{"formula": "defect chalcopyrite ZnGa2Se4", "sg": "I-4", "case": "interstitial Ga", "xc": "r2SCAN with HSE06 band edges", "remark": "further charges may be stable", "(3+/+) CTL above the VBM [eV]": 1.62, "(3+/+) CTL below the CBM [eV]": 0.90}
{"formula": "barium zinc niobate", "sg": "P-3m1, trigonal", "case": "Co at the Zn position (CoZn), at the defect's most favorable μ limit", "xc": "r2SCAN with HSE06 band edges", "remark": "further charges may be stable", "defect formation energy of the 0 charge state for E_F at the valence band edge [eV]": 0.00}
{"formula": "Y12Ni6Zn", "sg": "Im-3, cubic", "xc": "r²SCAN", "mean combined spin moment of each Y atom and the polarization it induces [μB]": 0.12, "mean combined spin moment of each Ni atom and the polarization it induces [μB]": 0.09}
{"formula": "MnGe", "sg": "P213", "xc": "r²SCAN", "1D u_rms(Mn) at 298 K [angstrom]": 0.081, "1D u_rms(Ge) at 298 K [angstrom]": 0.086}